Calculated properties

HSE06 hybrid DFT predicts that a Zr interstitial ($\mathrm{Zr_{i}}$) in m-ZrO$_{2}$ (charge state -1, total spin 1/2, approximate point group C1) has a net spin on all the O atoms of 0.25 electrons and a net spin on all the Zr atoms of 0.75 electrons.
HSE06 hybrid DFT gives a vacancy–P defect pair ($\mathrm{V_{Si}}$–$\mathrm{P_{Si}}$) in alpha-quartz SiO$_{2}$ (space group P3$_{2}$21) (charge state 0, total spin 1/2, approximate point group C1) a net spin on all the O atoms of 0.99 electrons, a net spin on all the P atoms of 0.00 electrons and a net spin on all the Si atoms of 0.01 electrons.